Calculated properties

We ran r2SCAN on r2SCAN+rVV10 geometries on a free-standing (101) film of 4 cation layers cut from anatase (I41/amd) TiO2 (2×1 cell, with 2 NH3 taken up on each face per 39 Å² cell) (remark: not checked against measurements; sensitive to the arrangement of H) and found that its absolute vacuum-level difference between the two surfaces is 0.01 eV.

When ZnO (wurtzite), Sr content 8.33% of cation sites (stress-free, one quasi-random Zn44Sr4O48 cell, lowest unconstrained path found for polarization reversal in 48 formula units) is calculated with PBEsol (remark: not checked against measurements), the polarization reversal barrier is 47.8 meV per formula unit.

When Si-doped GaN (P63mc, 6.25% of N sites substituted, 2.7×10²¹ cm⁻³) (periodic array of neutral dopants, at the undoped r2SCAN lattice, no spin-orbit coupling) is calculated with TASK on r2SCAN geometries (remark: not checked against measurements; the valence band edge is ill-defined), the calculated mean energy of the lowest minority-spin impurity band in the gap (above the valence band edge) is 0.25 eV, the calculated bottom of the lowest minority-spin impurity band in the gap (above the valence band edge) is -0.40 eV, the calculated top of the lowest minority-spin impurity band in the gap (above the valence band edge) is 0.73 eV, the occupancy f of the lowest minority-spin impurity band (IB) in the gap is 100 %, the share on Si of the lowest minority-spin impurity band in the gap is 22 % and the share of the lowest minority-spin intragap impurity band carried by the host atoms adjacent to the Si dopant is 34 %.

We ran optB86b-vdW on r2SCAN geometries on In diffusing by the vacancy mechanism in NiAl (space group Pm3̄m) (on Al's site, paired with a vacancy of Al) (remark: not checked against measurements) and found that its solute–vacancy binding enthalpy at 0 K (positive when the pair is bound) is 0.38 eV.

When gaseous BiF4 (name: bismuth tetrafluoride) is calculated with r2SCAN-D4//ωB97X-D3(BJ) (remark: not checked against measurements), the vertical ionisation energy (VIE) is 11.57 eV, the adiabatic ionization energy is 11.37 eV, the EA_vert is 4.26 eV, the adiabatic electron affinity E_ea is 5.05 eV and the vertical detachment energy of the anion is 5.39 eV.

When the reaction HfCp(NMe2)3 → C11H22HfN3* + H* (by C-H scission; HfCp(NMe2)3 = (cyclopentadienyl)tris(dimethylamido)hafnium) at a full inhibitor layer of bis(dimethylamino)dimethylsilane (bound by SiMe2(NMe2)2 → SiC4H12N* + C2H6N*; 1.3 per nm²) on bare (110) face of tungsten (1.48 nm² cell) is calculated with rev-vdW-DF2//r2SCAN+rVV10 (remark: not checked against measurements; the inhibitors move aside, over an unknown barrier), the saddle-point energy relative to the isolated reactants is 0.93 eV, the E_TS − E_IS, with the adsorbed state as initial state (IS) is 1.55 eV, the increase in TS energy caused by the inhibitor, relative to the uninhibited surface, each at its best site is 3.60 eV and the ΔE_r for forming the adsorbed products from the non-interacting reactants is 0.07 eV.

When the reaction EtCpH* → (EtCp)* + H* on Si-terminated IrSi(011) (axes b < a < c) (EtCpH: 1-ethylcyclopentadiene) is calculated with rev-vdW-DF2, the stretched C-H bond length in the TS geometry (bond breaking) is 1.30 Å, the imaginary frequency of the transition state (magnitude, rigid slab) is 469 1/cm, the net atomic Bader charges summed over the adsorbate in the transition state is -0.84 e and the zero-point energy contribution to the forward activation barrier is -0.16 eV.

We ran HSE06 on Cl on Se's site in gamma-InSe (space group R3m) (on the 3a site with 3 In neighbours at a mean 2.65 Å) (remark: this method missed its lab check) and found that its max. stable charge state q is 1 e and its lowest stable defect charge state is 0.00 e.

We ran r2SCAN ΔSCF on r2SCAN+rVV10 geometries on a Br atom (bonded to Ge; one of 4 alike) of gaseous germanium tetrabromide (GeBr4) (isolated molecule) and found that its Br 3d5/2 core ionization energy (vacuum-level reference, calibrated using one measured peak) is 76.39 eV, its Br 3d5/2 binding energy shift relative to Br bonded to H in gas-phase HBr is -0.97 eV, its initial-state contribution to the Br 3d5/2 core-level shift relative to Br bonded to H in gas-phase HBr is 0.36 eV and its final-state term of ΔBE(Br 3d5/2) vs. gas-phase HBr (reference Br bonded to H) is -1.33 eV.

When the gas-phase reaction InH2(iPr) → InH3 + propene is calculated with PBE0-D3(BJ) (remark: not checked against measurements), the reaction enthalpy at 298 K is 89.9 kJ mol⁻¹ and the ΔS of reaction at T = 298 K and p = 1 bar is 137 J/(mol K).

We ran HSE06 on r2SCAN+rVV10 geometries on wurtzite Ga0.75Sc0.25N with Lu on 2.08% of the cation sites (stress-free, one quasi-random Ga35Sc12LuN48 cell) (remark: this method missed its lab check) and found that its calculated electronic band gap (counting any defect levels) is 3.6 eV.

When F at the O position complexed with a Si vacancy in low quartz (SiO₂) (charge 0, spin 1/2, about C1 symmetry, nucleus: Si with 4 O at 1.61 to 1.62 Å, 3.29 Å from the atom with the most spin) is calculated with DD-PBE0 on HSE06 geometries (remark: the isotropic part lacks core polarization), the isotropic part of the ²⁹Si hyperfine tensor is 1.14 MHz and the axial spin-dipolar term b of the ²⁹Si A-tensor (A∥ = a_iso + 2b) is -0.56 MHz.